First-principles data

near-interface O vacancy in Al2SiO5/GaN(0001), 4.0 Å into the amorphous Al2SiO5 from interface 1, the Ga face, (0001), of GaN against Al2SiO5, at a site bonded to 2 Al + 1 Si, Fermi level at the VBM of GaN, against O2 molecules
functional: HISS
remark: one site in one model; a nearby site is lower; a lower state of another sort isn't counted; not checked against measurements
formation energy of the defect with charge q = 0: 6.44 eV

La substituting for Si near the interface between Si4O5N2 and Si(001), 1.5 Å into the amorphous Si4O5N2 from interface 2, at a site bonded to 1 N + 3 O, Fermi level at the VBM of Si, against double hcp La and Si
functional: HISS
remark: one site in one model; a hybrid's energy for a metal is a doubtful reference; not checked against measurements
formation energy of the defect with charge q = +1: 1.06 eV
formation energy of the defect with charge q = 0: 0.85 eV
formation energy of the defect with charge q = -1: 1.61 eV

adsorbed SiCl3 on the Ni-terminated δ-phase Ni2Si(100) slab (lattice parameters b < a < c) with a preadsorbed SiCl coverage of 5.7 nm⁻², supercell area of 1.05 nm²
functional: r2SCAN+rVV10//rev-vdW-DF2
remark: the same calculation in rev-vdW-DF2 missed its lab check on clean surfaces; the layer rearranges into a higher form than its reference, and a lower one may exist
formation energy referenced to gas-phase HCl, SiH4 and H2: -2.97 eV
ΔE_ads relative to the clean surface (positive = weaker adsorption): 1.26 eV

SiHCl2 adsorbed on Si-terminated MnP-type RhSi(011) (axes b < a < c) precovered with 4.4 CH2CHCH2 per nm², supercell area of 1.58 nm²
functional: rev-vdW-DF2
remark: this method missed its lab check on clean surfaces; the layer rearranges into a higher form than its reference, and a lower one may exist
formation energy referenced to gas-phase HCl, SiH4 and H2: -1.99 eV